Computed values

CoNi3Cu4 [P4mm]; PBEsol; spectral reflectance at 589 nm: 68.05 %; index of refraction at 589 nm: 2.072; Im(ñ) at 589 nm: 4.063; index of refraction at 193 nm: 1.146; Im(ñ) at 193 nm: 1.906
Rb2NbBr2I4 [I4/mmm]; PBEsol; cell volume per atom: 37.0 Å^3/atom
AgCu2I4 [P-42m], (110) biaxial strain, ε = +1%; GFN1-xTB (tight binding); calculated band gap E_g: 0.00 eV
Cd4Hf3SnO12 [P-1]; N12-SX; calculated smallest direct gap: 3.858 eV; median optical transition energy E_med: 9.864 eV
Ag5In2 [P-1]; SG4; DOS within ~0.2 eV of E_F: 0.275 states/eV per atom
LuTi3N4 [P63/mmc]; MACE-MPA-0 (machine-learned potential); bulk modulus K: 252 GPa
MgNiGa [I4mm]; PBEsol; D_calc: 5.891 g cm⁻³; mean distance to the closest neighbouring atom: 2.531 Å; lattice parameter along the a axis: 3.074 Å; lattice parameter c: 9.108 Å; average Ni-site bond length (14 nearest neighbors): 2.806 Å
Au2AgSn4 [R-3m], at 4.5 GPa; LDA; calculated band gap E_g: 0.00 eV
Ta3VN5 [Cm]; PBEsol; DOS within ~0.2 eV of E_F: 0.301 states/eV per atom
PbHg2S2Se [C2], in the CdHg2S2Se lattice; rev-vdW-DF2; direction-averaged hole mass m_h (harmonic mean): 0.419 m₀
LaMoSbO6 [P312]; vdW-DF-cx; calculated smallest direct gap: 1.360 eV
Fe5B2Ga [I4/mcm], on the lattice of Fe5B2Si; PBEsol; DOS within ~0.4 eV of E_F: 0.873 states/eV per atom; near-E_F spin polarization: -43.65 %; largest local magnetic moment (spin contribution): 1.921 μ_B
Cd2STe [R3m], R3m ordering, 12% unlike pairs; PBEsol; total energy with respect to the R3m configuration with 25% unlike-atom pairs: -1.626 meV per atom
Mg2ZnCdO4 [P-1]; SevenNet-0 (machine-learned potential); polycrystalline shear modulus in the Voigt-Reuss-Hill approximation: 56.96 GPa; aggregate Young's modulus Y (VRH): 151.3 GPa; highest Γ-point phonon frequency of the simulation cell: 521.0 cm-1; ΔE vs. C2/m order: 0.378 meV per atom; ν_VRH: 0.328; longitudinal sound velocity v_l (polycrystalline): 6.327 km/s
PtNiCu2Al6 [P3m1], (0001) biaxial strain, ε = +0.5%; AM05; calculated band gap E_g: 0.00 eV
B2 CuZr; LDA; DOS within ~0.2 eV of E_F: 1.338 states/eV per atom; Fermi-surface average of v_F: 3.055 10⁵ m/s
Sn2S3Se [C2/m], (001) biaxial strain, ε = -1%; rev-vdW-DF2 (remark: doubtful); effective mass of electrons: 0.34 m₀
FeAl4 [I4/m]; PBEsol; lowest zone-center optical phonon frequency (negative if imaginary): 162.7 cm-1
TiAl3Cu12 [Fmm2], +1% [100] uniaxial strain; r²SCAN; lattice parameter along the a axis: 8.517 Å; cell length b: 10.20 Å; lattice parameter c: 9.028 Å; D_calc: 7.549 g cm⁻³; mean distance to the closest neighbouring atom: 2.533 Å; distance from copper to the closest atom in its first coordination shell: 2.502 Å
GeSbTe3 [P2_1/m], sheared by +2.25% between the [010] and [100] axes; HSE06; calculated band gap E_g: 0.00 eV
SrZnTi2N4 [P4mm]; r²SCAN; cell volume per atom: 13.5 Å^3/atom
Fe4CuPd2Ni [P4/mmm]; PBEsol+SOC; DOS within ~0.2 eV of E_F: 0.700 states/eV per atom; largest local magnetic moment (spin contribution): 2.731 μ_B; maximum absolute m_orb over all atomic sites: 0.063 μ_B
Cu4AsN7 [R3]; r²SCAN; D_calc: 5.259 g cm⁻³; mean distance to the closest neighbouring atom: 1.564 Å; lattice parameter along the a axis: 7.044 Å; lattice parameter c: 9.416 Å; average Cu-site bond length (6 nearest neighbors): 2.254 Å
Na2ZrSeO6 [R-3]; MACE-MPA-0 (machine-learned potential) (remark: without LO-TO splitting); highest Γ-point phonon frequency: 731 cm-1